Calculated properties

Crystal	Symmetry	Method	V/N [Å³/atom]
rhombohedral VWHfC2	R3m	r2SCAN	12.0